With DD-r2SCANH with spin-orbit coupling, we obtain for YSc3O6 in Ia-3 an excess of the smallest direct bandgap over the fundamental bandgap at the DD-r2SCANH level of 0.06 eV.
With PBEsol, with HSE06's band energies, we obtain for BaZnO2 (barium zinc oxide) in P3121 an electron weighted mobility μw (mobility × DOS mass^(3/2)) of 16 cm2/V·s, a weighted hole mobility μ(m*_DOS/me)^(3/2) of 19 cm2/V·s, a μp in the basal plane of a uniaxial (tetragonal, trigonal or hexagonal) crystal of 2 cm2/V·s, a μe ∥ c in a uniaxial crystal of 72 cm2/V·s and an ambipolar mobility of 3.5 cm2/V·s.
Calculations on the (10-17) surface of 9R Li in R-3m with DFT-r2SCAN yield a specific surface energy of 0.51 J/m^2.
Calculations on Cd4BeSe5 in I-4 with DFT-HSE06 yield a theoretical E_gap of 1.97 eV.
Calculations on Ba2VN3 in Cmce with r2SCAN+rVV10 yield a D_calc of 5.59 g/cm3, an energy above the convex hull of competing phases of -183 meV per atom and a cohesive energy (E_coh) of 5.32 eV per atom.
Calculations on SrZrP2 in R-3m with DFT-r2SCAN yield a phonon mean free path at 50% cumulative lattice thermal conductivity at room temperature (BTE, r2SCAN) of 28.3 nm and a τ_4ph⁻¹/τ_tot⁻¹ for heat-carrying modes (r2SCAN-BTE, T = 300 K) of 6.0 %.
Calculations on ZrSe2 (zirconium(IV) selenide) in P-3m1 with strained cells' stresses (r2SCAN+rVV10) yield a longitudinal elastic constant supplied to AMSET of 66 GPa.
With DFT-r2SCAN, we obtain for Ag2CdSnTe4 in I-4 a bulk elastic modulus of 41 GPa.
With DFT-r2SCAN, we obtain for the (10-10) face of CaAgAs in P-62m a specific surface energy of 0.96 J/m^2.
Calculations on AgMg2AlTe4 in I-42m (bands: r2scan, direction: fastest, kelvin: 300, field: 20, length: 50) with Monte Carlo on r2SCAN's valleys yield a maximum of the electron velocity–field curve of 1.26 10⁷ cm/s, a field required for 90% of maximum electron velocity of 24 kV/cm, an electron peak-velocity field of 34 kV/cm, a relative decrease in electron velocity between the peak-velocity field and twice that field of 21 %, a drift velocity of electrons in an electric field of 20 kV/cm of 1.03 10⁷ cm/s and an average electron energy at 20 kV/cm of 0.071 eV.
Calculations on SrW2O6 in C2/m with r2SCAN+U yield an E_form of -2.47 eV per atom.
With r2SCAN+D4, we obtain for MoO2Br2 (molybdenum dioxydibromide) in Cc an average volume per atom of 22.7 A^3/atom.
With DFT-HSE06, we obtain for Hg2TeO5 in Pna21 a theoretical E_gap of 1.86 eV.
With DFT-r2SCAN, we obtain for PrSbTe in P4/nmm an average volume per atom of 30.7 A^3/atom.
Calculations on Ca2Ni5Cu12 in R-3m with DFT-r2SCAN yield a net magnetic moment μ of 0.05 μ_B/atom.
With DFT-r2SCAN, we obtain for Na3TlO2 in Pnma a net magnetic moment μ of 0.00 μ_B/atom.
Calculations on SrZn2Sb2 in P-3m1 with r2SCAN+rVV10 yield a net magnetic moment μ of 0.00 μ_B/atom.
With DFT-r2SCAN, we obtain for the (1 2 1) face of Mg7SiN6 in Ibam a specific surface energy of 1.64 J/m^2.
Calculations on the (11-22) face of LuCo3Be2 in P6/mmm with DFT-r2SCAN yield a work function φ of 4.09 eV.
With r2SCAN+U, we obtain for TlCrTeO6 in P-31c a net magnetic moment μ of 0.00 μ_B/atom.
Calculations on AcSiSe3 in P21/c with DFT-HSE06 yield a theoretical E_gap of 3.24 eV.
Calculations on chalcopyrite MgSnSb2 with r2SCAN+rVV10 yield a net magnetic moment μ of 0.00 μ_B/atom.
Calculations on CuPO3F in P-1 with r2SCAN+U yield a bulk elastic modulus of 36 GPa.
With r2SCAN, on the structure from r2SCANh, of the electrons alone, at long wavelengths, we obtain for InGa2Te3 in C2/m a n_r2SCAN of 2.800 and a r2SCAN birefringence of 0.482.